DFT results

r²SCAN+rVV10 run on Sr-doped antipolar orthorhombic Pbca Hf0.5Zr0.5O2 with 3.12% Sr on the cation sites and 1.56% charge-compensating O vacancies on the O sites, +3% biaxial strain relative to the polar phase's (111) plane, lowest-energy orientation for this phase, one Zr16Hf15SrO63 SQS cell finished: mean Bader net atomic charge on strontium = 1.61 e, mean Bader net atomic charge on hafnium = 2.73 e, mean Bader net atomic charge on zirconium = 2.69 e, mean Bader net atomic charge on oxygen = -1.36 e